| compound | space group | case | method | remark | result | measured |
|---|---|---|---|---|---|---|
| rhombohedral SnGe₃Si₂N₈ | R3̄m | B atom occupying a Si lattice site (BSi), 1/4 substitution | HSE06 hybrid DFT | - | calculated width of the largest electronic gap close to EF 1.886 eV; calculated highest occupied to lowest unoccupied eigenvalue gap 0.000 eV; net spin magnetic moment per cell 1 Bohr magnetons; largest local spin magnetic moment μ_spin 0.409 Bohr magnetons | - |
| tetragonal zirconium nickel silicide ZrNi₂Si₂ | I4/mmm | - | vdW-DF-cx | - | density of states within about 0.2 eV of the Fermi energy 0.591 states/eV per atom | - |
| tetragonal lanthanum iron aluminum oxide La₂FeAlO₆ | I4/m | neutral La vacancy (VLa), calculated in a cell of 40 atoms | HSE06 hybrid DFT | not the ground state | calculated highest occupied to lowest unoccupied eigenvalue gap 0.000 eV; net spin magnetic moment per cell 17 Bohr magnetons; largest local spin magnetic moment μ_spin 3.796 Bohr magnetons | - |
| In3Ga3AlSb7 | P1 | neutral In interstitial, 28-atom cell, from the pure elements | GGA-PBEsol | doubtful: it includes the strain energy of another functional's geometry | E_form 1.5 eV | - |
| monoclinic lithium hydroselenide (LiHSe) | Cc | neutral interstitial Se (Seᵢ), 72 atoms per supercell, pure elements as reference | rev-vdW-DF2 | doubtful: it includes the strain energy of another functional's geometry | E_form 0.9 eV | - |
| rhombohedral Cu-In-Sn compound CuInSn | R3̄m | neutral H interstitial defect (Hᵢ), calculated in a cell of 24 atoms | GGA-PBEsol | - | density of states within about 0.4 eV of the Fermi energy 0.343 states/eV per atom | - |
| monoclinic Be₂Zn₄SeTe₅ | Cm | neutral Se-on-Te antisite defect (SeTe) (site 2 of 5), calculated in a cell of 36 atoms | r2SCAN meta-GGA | - | average outward relaxation of the first-neighbor shell around the defect -0.137 Å; displacement d_max of the most displaced host atom 0.150 Å | - |
| monoclinic Hf-Ti-Ir compound Hf₇TiIr₄ | Cm | far configuration | r2SCAN meta-GGA | doubtful: the cells may differ in a second way, such as a distortion that only some of them made, so their differences needn't come from the stated change | energy change ΔE on forming the pair from isolated defects -0.325 eV | - |
| tetragonal Mn-Co-Ga compound MnCo₅Ga₄ | P4/mmm | (101) facet, t_film = 11.1 Å | GGA-PBEsol | - | work function φ 4.1 eV | - |
| trigonal Ag₂TeI₆ | P3̄1m | sheet, 1 layer thick | r2SCAN meta-GGA | - | ionization energy 6.1 eV | - |
| chalcopyrite-type zinc germanium diphosphide | - | - | DFT-LDA | - | calculated width of the largest electronic gap close to EF 1.099 eV; calculated highest occupied to lowest unoccupied eigenvalue gap 1.099 eV | band gap 2.2 eV (chalcopyrite, 0 K, direct) |
| NpCl4 | I41/amd | (110) surface, 14.5 Å film | GGA-PBEsol | - | surface energy per unit area 0.1 J/m² | - |
| NpB12 | Fm-3m | (001) surface, 11.1 Å film | HSE06 hybrid DFT | - | calculated band gap 0.0 eV | - |
| tetragonal zinc diarsenide (ZnAs₂) | P4₃2₁2 | (001) facet, t_film = 9.7 Å | r²SCAN+D3(BJ)-ATM | - | surface energy per unit area 0.6 J/m² | - |
| monoclinic Y₆CSe₅ | C2/m | - | DFT-LDA | doubtful: it includes the strain energy of another functional's geometry | E_f -1.8 eV atom⁻¹ | - |
| V3Mn2Al2 | R-3m | - | r2SCAN meta-GGA | doubtful | lattice parameter a 4.222 Å; c-axis length 18.35 Å | - |
| tetragonal Ag-Cu compound AgCu₃ | P4/mmm | (110) facet, t_film = 7.6 Å | HSE03 | - | calculated band gap 0.0 eV | - |
| monoclinic Ca₄Bi₃SbO₁₄ | C2/m | - | HSE06 hybrid DFT | - | mean separation ⟨d⟩ between bismuth and its 6 closest neighbors 2.074 Å; mean separation ⟨d⟩ between antimony and its 6 closest neighbors 1.988 Å | - |
| tetragonal magnesium arsenide MgAs₂ | I4₁22 | Be atom occupying a Mg lattice site (BeMg), 1/16 substitution | mBEEF | - | calculated width of the largest electronic gap close to EF 1.469 eV; calculated highest occupied to lowest unoccupied eigenvalue gap 1.469 eV | - |
| orthorhombic cadmium tin oxide CdSn₇O₈ | Pmm2 | neutral H interstitial defect (Hᵢ), 32 atoms per supercell, pure elements as reference | r2SCAN meta-GGA | doubtful: it includes the strain energy of another functional's geometry | E_form 0.1 eV | - |
| theta-aluminum(III) oxide | - | (100) facet, t_film = 11.5 Å | DFT-LDA | - | electron affinity 2.7 eV | Al2O3 (phase not stated): electron affinity 1.92 eV |
| tetragonal francium magnesium fluoride Fr₂MgF₄ | I4/mmm | - | GGA-PBEsol | without LO-TO splitting | top zone-centre optical mode 463 1/cm | - |
| orthorhombic Ba-Pt-Al compound BaPt₂Al₂ | Cmme | Hg atom occupying an Al lattice site (HgAl) (4-fold site), 1/12 substitution | r2SCAN meta-GGA | - | density of states within about 0.4 eV of the Fermi energy 0.497 states/eV per atom | - |
| rhombohedral Sc-Pd-Ni compound Sc₄PdNi₃ | R3̄m | - | r2SCAN meta-GGA | - | density of states within about 0.2 eV of the Fermi energy 0.658 states/eV per atom | - |
| orthorhombic Nb-Rh-Ni compound NbRhNi | Amm2 | - | HSEsol | - | density of states within about 0.2 eV of the Fermi energy 0.392 states/eV per atom | - |
| monoclinic Y₄SnSbSeS | P2/m | - | r2SCAN meta-GGA | - | density of states within about 0.4 eV of the Fermi energy 0.278 states/eV per atom; shear modulus (VRH average) 43.05 GPa; aggregate Young's modulus Y (VRH) 106.8 GPa; excess enthalpy over a mechanical mixture of P2/m Y₄SnSbSe₂ and P2/m Y₄SnSbS₂ 1.316 meV atom⁻¹; νH 0.240; vL (polycrystal) 4.759 km s⁻¹ | - |
| hexagonal rubidium lutetium oxide RbLuO₂ | P6₃/mmc | neutral Cu interstitial defect (Cuᵢ), 32 atoms per supercell, pure elements as reference | HSE06 hybrid DFT | doubtful: it includes the strain energy of another functional's geometry | E_form 5.6 eV | - |
| rhombohedral silver tin selenide Ag₄Sn₃Se₈ | R3̄m | neutral Se-on-Sn antisite defect (SeSn), 30 atoms per supercell, pure elements as reference | PET-MAD-S 1.6 (machine-learned potential) | - | E_form 1.9 eV | - |
| Li4Mn2Br7Cl | P1 | close pair | mBEEF | doubtful: it includes the strain energy of another functional's geometry | energy change ΔE on forming the pair from isolated defects 0.008 eV | - |
| Cs₂MoOF₅ | - | (100) film, parent-cubic {110} orientation, thickness of about 10 Å, with replacement of the outermost fluorine by bromine | GGA-PBEsol | - | electron affinity 4.3 eV | - |
| hexagonal vanadium diboride | - | Gd atom occupying a vanadium lattice site (Gd_V), 1/8 substitution | MACE-MPA-0 (machine-learned potential) | - | substitution energy E_sub 2.9 eV | - |
| tetragonal titanium vanadium germanide TiVGe | P4/nmm | (001) facet, t_film = 14.0 Å | r2SCAN meta-GGA | - | work function φ 3.3 eV | - |